Calculated properties

At the DFT (r2SCAN) level, Ba2Ir4Si5 (Cmcm, no. 63) shows an E_form of -0.83 eV atom⁻¹.